Calculated properties

Formula & Symmetry & System & Theory & Remark & Surface energy σ [J/m²] \\
\hline
tetragonal Cu₈Si (copper silicide) & I4/mmm & (110) facet & r²SCAN & - & 1.66 \\
orthorhombic MnFeB₃ (manganese iron boride) & Cmcm & (111) facet & r²SCAN & - & 1.99 \\
hexagonal MnCu₄In intermetallic & P6₃mc & (112̄1) facet & r²SCAN & - & 1.54 \\
monoclinic Fe₂O₅Te & P2₁/c & (100) facet & r²SCAN+U & - & 0.67 \\
monoclinic Cs₂UF₇ (cesium uranium fluoride) & P2₁/c & (101) facet & r²SCAN+rVV10 & - & 0.23 \\
Hg8Cd3VTe12 & P1 & (100) surface & r²SCAN+rVV10 & - & 0.34 \\
tetragonal ordered Sn₀.₂₅Ge₀.₅Si₀.₂₅ & I4̄2d & (110) facet & r²SCAN & - & 1.08 \\
tetragonal Cu₂MgO₄ (copper magnesium oxide) & I4₁/amd & (001) facet & r²SCAN+U+rVV10 & - & 0.96 \\
triclinic Y₁₇Bi₆GaO₃₆ (yttrium bismuth gallium oxide) & P1 & (001) facet & r²SCAN & may be polar & 1.05 \\
monoclinic Pd₄B (palladium boride) & C2/c & (001) facet & r²SCAN & - & 1.51 \\
orthorhombic Y₄TlS₂ (yttrium thallium sulfide) & Cmcm & (131) facet & r²SCAN+rVV10 & - & 1.17 \\
tetragonal PbZrO₄ (lead zirconium oxide) & I4₁/a & (101) facet & r²SCAN & - & 1.08 \\